Calculated properties

crystal	system	method	smallest bond length d(Co–Co) [Å]	longest Co–Co bond length [Å]	interatomic distance of the Co-O bond (substrate to adsorbate) [Å]
bare Co(0001)	surface Co atom (bonded to 9 Co, and to O of the adsorbate; 0.1 Å above the adsorbate-free surface's top heavy atom; one of 3 alike) beside intact adsorbed CF3COOH, coverage 1.19 per nm²	r2SCAN+rVV10	2.44	2.54	2.08